[rev-vdW-DF2] Pt₂ZnSn (space group #216), 4 GPa: lowest zone-center optical phonon frequency (negative if imaginary) = 89.43 cm⁻¹
[MACE-MPA-0 (machine-learned potential)] BeSnCTe (space group I212121): lowest zone-center optical phonon frequency (negative if imaginary) = 42.77 cm⁻¹